First-principles data

Crystal, Space group, System, Functional, Remark, Result
surface-bound SiH3 on the (111) facet of platinum, -, 1.29 nm² cell, rev-vdW-DF2, -, Φ at 3.1 adsorbates per nm² 5.63 eV; layer-averaged Bader charge of the adsorbates at a surface density of 3.1 nm⁻² 0.55 e
adsorbed NH on the Al/Co-terminated (110) surface of CoAl, -, 0.91 nm² cell, rev-vdW-DF2, the program warned about an electronic state, Φ at 11.0 adsorbates per nm² 3.17 eV; layer-averaged Bader charge of the adsorbates at a surface density of 11.0 nm⁻² -1.20 e
bare Cu(111) slab, -, "full inhibitor layer of hexamethyldisilazane (bound by SiMe3(NHSiMe3) → Si2C6H18N* + ½ H2), 1.48 nm² cell, 2.7 molecules per nm²", r2SCAN+rVV10, the full layer is unfavourable at 200 °C and 100 Pa; this layer may not form, workfunction 3.74 eV
Al/Ni-terminated NiAl(110) bearing a Me-amd adlayer, -, "1.64 nm² cell, Me-amd: N,N'-dimethylacetamidinate", rev-vdW-DF2, "the surface itself rearranges; at best metastable in rev-vdW-DF2; a forced packing, past saturation", Φ at 4.9 adsorbates per nm² 2.66 eV; layer-averaged Bader charge of the adsorbates at a surface density of 4.9 nm⁻² -0.81 e
ruthenium, P6_3/mmc, "substrate-free layer, 2.35 nm thick, parallel to the (10-10) plane, 20 atomic layers, both faces Ru-terminated and cut 0.78 Å above the next layer", PBEsol on rescaled r2SCAN geometries, this method missed its lab check on elements' work functions, Φ 4.90 eV
"CN(ads) layer on HfSi(210) (Si-term., b < c < a)", -, 1.07 nm² cell, rev-vdW-DF2, at best metastable in rev-vdW-DF2, Φ at 7.5 adsorbates per nm² 6.68 eV; layer-averaged Bader charge of the adsorbates at a surface density of 7.5 nm⁻² -0.94 e
niobium, Im-3m, "substrate-free layer, 0.47 nm thick, parallel to the (110) plane, 2 atomic layers", r²SCAN, this method missed its lab check on elements' work functions, Φ 4.48 eV
pseudomorphic Ag on W(100), -, 3 monolayers, r2SCAN+rVV10, the slab's magnetism may be an artefact, "surface work function 4.17 eV; shortest bond from the contact layer to a substrate W atom 2.86 Å; Bader charge q per atom, first atomic layer -0.26 e; unsigned Hirshfeld spin moment per atom in the outermost layer 0.00 Bohr magnetons; top-layer d-band center, εd − EF -4.15 eV"
an adlayer of IrCp on Si-terminated IrSi(011) (axes b < a < c), -, 1.57 nm² cell, rev-vdW-DF2, "a forced packing, past saturation", Φ at 5.1 adsorbates per nm² 4.49 eV; layer-averaged Bader charge of the adsorbates at a surface density of 5.1 nm⁻² -0.48 e
"SiH(ads) layer on TiSi(210) (Si-term., b < c < a)", -, 0.97 nm² cell, rev-vdW-DF2, -, Φ at 14.4 adsorbates per nm² 4.45 eV; layer-averaged Bader charge of the adsorbates at a surface density of 14.4 nm⁻² -0.19 e; Φ at 15.4 adsorbates per nm² 4.48 eV; layer-averaged Bader charge of the adsorbates at a surface density of 15.4 nm⁻² -0.18 e
"(001) facet of θ-CuAl2, Al-terminated, with adsorbed CH3C", -, 1.46 nm² cell, rev-vdW-DF2, the surface itself rearranges, Φ at 5.5 adsorbates per nm² 4.10 eV; layer-averaged Bader charge of the adsorbates at a surface density of 5.5 nm⁻² -2.04 e; Φ at 6.8 adsorbates per nm² 4.06 eV; layer-averaged Bader charge of the adsorbates at a surface density of 6.8 nm⁻² -2.02 e; Φ at 8.2 adsorbates per nm² 4.00 eV; layer-averaged Bader charge of the adsorbates at a surface density of 8.2 nm⁻² -2.02 e
surface-bound CH2CHCH2 on the (110) facet of molybdenum, -, 1.12 nm² cell, rev-vdW-DF2, "a forced packing, past saturation", Φ at 6.2 adsorbates per nm² 3.88 eV; layer-averaged Bader charge of the adsorbates at a surface density of 6.2 nm⁻² -0.65 e; Φ at 7.1 adsorbates per nm² 3.69 eV; layer-averaged Bader charge of the adsorbates at a surface density of 7.1 nm⁻² -0.59 e
Cl/Ag(100) with 18.1 Cl atoms nm⁻² adsorbed on the originally clean surface, -, 1.33 nm² cell, rev-vdW-DF2//r2SCAN+rVV10, "a rebuilt layer, which a real surface needn't reach; r2SCAN+rVV10 missed its lab check on level shifts", "electron work function 6.43 eV; work-function difference, modified minus unmodified surface 1.90 eV"
molybdenum phosphide, P-6m2, "substrate-free layer, 1.12 nm thick, parallel to the (10-10) plane, 8 atomic layers, unlike faces with the top one P-terminated", PBEsol on rescaled r2SCAN geometries, this method missed its lab check on elements' work functions, WF (avg. of top and bottom faces) 4.86 eV
aluminum, Fm-3m, "substrate-free layer, 1.15 nm thick, parallel to the (111) plane, 5 atomic layers, with 7.3 Cl atoms/nm² adsorbed in an ordered layer on the top face", r²SCAN, this method missed its lab check on elements' work functions, WF (avg. of top and bottom faces) 4.27 eV
one potassium atom on free-standing monolayer 1H-TaS2 with oxygen in place of one sulfur of the upper face, -, "where it lands from above, in a periodic sheet of 48 atoms", rev-vdW-DF2, -, φ on the metal-atom side 4.88 eV